Within r2SCAN+rVV10, the (100) surface of MgLaIrSi2 in I-4m2 (8.2 Å film) (remark: doubtful: it includes the strain energy of another functional's geometry) is found to have a specific surface energy of 1.6 J m⁻².
Within PBEsol, a V3Mo2Rh(110) slab in P4/mmm (thickness t = 4.3 Å) is found to have a specific surface energy of 2.8 J m⁻².
Within PBEsol, a Sn2Ge3SeTe4(100) slab in Imm2 (thickness t = 4.2 Å) is found to have a specific surface energy of 0.2 J m⁻².
Within r2SCAN, a ZrTiCu(100) slab in I4mm (thickness t = 9.2 Å) is found to have a specific surface energy of 2.1 J m⁻².
an AuAg2(100) slab in Immm (thickness t = 10.0 Å) was studied in SevenNet-0 (machine-learned potential), where its specific surface energy equals 0.8 J m⁻².
Within HISS, a CaRh2GaSi(100) slab in P4/nmm (thickness t = 8.2 Å) (remark: doubtful: it includes the strain energy of another functional's geometry) is found to have a specific surface energy of 1.4 J m⁻².
Within HSE12, a FeBi2(101) slab in I4/mcm (thickness t = 4.4 Å) (remark: doubtful: it includes the strain energy of another functional's geometry) is found to have a specific surface energy of 0.4 J m⁻².
Within HSE06, a Ta5Mo4Pt(101) slab in P4/mmm (thickness t = 6.3 Å) (remark: doubtful: it includes the strain energy of another functional's geometry) is found to have a specific surface energy of 3.3 J m⁻².
a ruthenium(0001) slab in R-3m (thickness t = 4.3 Å) was studied in WC (remark: doubtful: it includes the strain energy of another functional's geometry), where its specific surface energy equals 2.8 J m⁻².
Within r2SCAN+D3(BJ)-ATM, a BaZnAl2(11-20) slab in R-3m (thickness t = 6.5 Å) is found to have a specific surface energy of 0.7 J m⁻².
a Nb2Ru6B(111) slab in Fm-3m (thickness t = 4.5 Å) was studied in r2SCAN+D3(BJ)-ATM, where its specific surface energy equals 3.0 J m⁻².
Within rev-vdW-DF2, an Y4AuAl3(110) slab in P4/mmm (thickness t = 12.6 Å) (remark: doubtful: it includes the strain energy of another functional's geometry) is found to have a specific surface energy of 1.2 J m⁻².
Within r2SCAN, the (11-20) surface of PdSe in R3m (21.2 Å film) is found to have a specific surface energy of 0.5 J m⁻².
an YScMn2CSi2(010) slab in Cm (thickness t = 9.2 Å) was studied in PBEsol, where its specific surface energy equals 2.3 J m⁻².
Within optB88-vdW, an Al2SiTe(110) slab in I-42d (thickness t = 6.3 Å) (remark: doubtful: it includes the strain energy of another functional's geometry) is found to have a specific surface energy of 0.8 J m⁻².
a Rh8Ni(110) slab in I4/mmm (thickness t = 5.6 Å) was studied in r2SCAN+rVV10, where its specific surface energy equals 2.9 J m⁻².